We ran transition-state theory on rev-vdW-DF2//r²SCAN+rVV10 on butanethiol adsorbed on disordered RuO2 layer on Ru(0001), with 3.8 OH per nm² (a model of ruthenium's native oxide) (1.57 nm² cell, gas at 10 Pa) (remark: not checked against measurements; its electronic state is in doubt; one patch of a glass that a learned potential made) and found that its log10 of the equilibrium fractional coverage by the intact molecule at 250 °C, ignoring reactions is -1.2. We ran transition-state theory on ωB97M-V//r²SCAN+rVV10 on the reaction O-HfCl3* + Me2NNH2 → O-HfCl2(NHNMe2)* + HCl (co-reactant's ligand exchange; following O-H* + HfCl4 → O-HfCl3* + HCl; the grafted Hf is bonded to one O and one OH of the surface) on hydroxylated (101) surface of α-cristobalite SiO₂, 4.9 OH nm⁻², all single silanols (1.63 nm² supercell) (remark: r2SCAN+rVV10 missed its lab check on barriers; a barrierless path may exist; a lower path may exist; the products lie above the transition state; the saddle may be that of another motion) and found that its log10 of the reaction rate per free site in s⁻¹ from the gas at 1 Torr and 200 °C is 3.5, its log10 of the reaction rate per free site in s⁻¹ from the gas at 1 Torr and 300 °C is 3.1, its log10 of the reaction rate per free site in s⁻¹ from the gas at 1 Torr and 400 °C is 2.9, its log10 of the rate coefficient in s⁻¹ for crossing the barrier out of the adsorbed state at 100 °C is 1.3, its log10 of the rate coefficient in s⁻¹ for crossing the barrier out of the adsorbed state at 200 °C is 4.0 and its log10 of the rate coefficient in s⁻¹ for crossing the barrier out of the adsorbed state at 300 °C is 5.8. We ran PBEsol ΔSCF on r²SCAN+rVV10 geometries on a surface Co atom (bonded to 9 Co, and to Cl of the adsorbate; level with the adsorbate-free surface's top heavy atom; one of 3 alike) beside the adsorbed product of the step HfCl4 → HfCl3* + Cl* on bare (0001)-oriented cobalt surface (adsorbed at a surface density of 1.19 × 10¹⁴ per cm²) (remark: its lab check passed, but had no case like this; its calibration, in a metal, may not carry over; the product may have lower forms; about the mean of a spin-split line) and found that its binding energy E_b of the cobalt 2p3/2 level with respect to the Fermi energy after calibration to one experimental line is 778.15 eV. We ran GGA-PBEsol on Ta at the coincidence interface of Cu(111) with cubic (3C) SiC(111) terminated by Si (A = 0.72 nm² per solute, coincidence lattice of 13:9 surface meshes, azimuthal rotation 13.9°, SiC strained by -1.4% and -1.4%) (remark: the same calculation in r2SCAN missed its lab check; an idealized interface, with no sites tried inside the SiC; the conductor would break within itself first; includes a transfer of charge that parted faces wouldn't have) and found that its Rice-Wang strengthening energy per solute atom (positive = strengthening, negative = embrittling), solute remaining on the SiC surface is 1.38 eV. When the reaction H* + H* → H2(g) (recombinative desorption) at neighbouring atoms of two dimers in one row (Si-H and Si-H) on H/Si(001)-(2×1) with ε∥ = −1.5% (2.29 nm² supercell) is calculated with r²SCAN+rVV10 (remark: not checked against measurements), the reaction energy ΔE_r to the isolated products is 2.33 eV, the ΔE_r to the adsorbed product state, prior to desorption is 2.29 eV and the desorption energy of the gas-phase product is 0.04 eV. When an O atom (bonded to 2 In, 1 Ga and 1 Zn; 2.71 Å from the defect) at an O vacancy holding one H (charge -1; as H on metal; the missing O was bonded to 1 In, 1 Ga and 1 Zn; nearest metals Zn at 2.0 Å, In at 2.1 Å, Ga at 2.2 Å, Ga at 2.6 Å and Ga at 2.9 Å) in amorphous InGaZnO₄ is calculated with LAK on r²SCAN geometries (remark: such values missed their lab check; a learned potential made the glass; it may ionize in a larger cell; metals trap two of the electrons, and in HSE06 such forms are almost never as stable as charge +1), the ¹⁷O C_Q is -1.61 MHz. We ran HSE06 (relaxed in HSE06) on F on O's site in amorphous In-Ga oxide (In:Ga = 2:1) (at an O site originally bonded to In at 2.12 Å, In at 2.15 Å, In at 2.24 Å, In at 2.26 Å, Fermi level at the conduction band minimum, against ½F2 and ½O2) (remark: a learned potential made the glass; not checked against measurements; one site in one model) and found that its defect formation energy, q = +1 is -1.05 eV and its defect formation energy, q = -1 is 0.98 eV. We ran harmonic transition-state theory on r²SCAN+rVV10//rev-vdW-DF2 on the reaction Ru(C6H6)(chd)* → Ru(cyclo[CCHCHCHCHCH])(chd)* + H* on Ru(0001) precovered with 3.8 NH per nm² (1.59 nm² cell, chd: 1,3-cyclohexadiene) (remark: the same calculation in rev-vdW-DF2 missed its lab check on clean surfaces' barriers; any barrier to entering the layer is left out; may be too fast, as any rise to the separated fragments isn't counted) and found that its common logarithm of the reaction probability per surface collision from the gas phase at 300 °C, layer blocking not included is 0.0. When scandium on an aluminum site at a coherent twin boundary (CTB) on (111) in intermetallic Al₃Sc (Pm3̄m, No. 221) (mirror-type twin boundary) is calculated with r²SCAN (VASP), the net atomic charge of Sc from Bader analysis, site nearest the fault plane is 1.2 e, the d_min(Sc–Al) at the site closest to the fault plane is 2.873 Å, the Sc off-site displacement (site nearest the fault plane) is 0.21 Å, the net atomic charge of Sc from Bader analysis, far from the fault is 1.2 e, the d_min(Sc–Al) far from the fault is 2.906 Å and the off-center displacement of Sc far from the fault is 0.01 Å. We ran LC-ωPBE-D3(BJ)/SMD//B3LYP-D4 with no outer waters and a literature proton hydration energy on H⁺ release from aqueous [SrF(H₂O)₇]⁺ to form dissolved [SrF(OH)(H₂O)₆] (remark: the same calculation in ωB97M-V/SMD missed its lab check; the method's mean absolute error on like measurements is 4.1 log units) and found that its acid ionization constant (pK_a) at 25 °C is 19.1. We ran r²SCAN+rVV10 on wurtzite GaN with Sc on 25% of the cation sites ((0001) film at 0% biaxial strain, one quasi-random Ga36Sc12N48 cell, uniform polarization reversal through the layered hexagonal structure) (remark: this method missed its lab check; real films switch at far lower fields) and found that its intrinsic coercive field for forward switching, from the steepest slope of the energy path is 30.3 MV/cm and its backward intrinsic coercive field (maximum-slope estimate from the switching path) is 30.4 MV/cm. We ran rev-vdW-DF2 on AlH2(N(CH3)2) adsorbed on Al/Rh-terminated RhAl(110) (remark: this method missed its lab check on binding energies) and found that its free energy of adsorption with harmonic vibrational contributions at 200 °C and 10 Pa is -1.99 eV, its free energy of adsorption with harmonic vibrational contributions at 300 °C and 10 Pa is -1.75 eV and its free energy of adsorption with harmonic vibrational contributions at 400 °C and 10 Pa is -1.51 eV.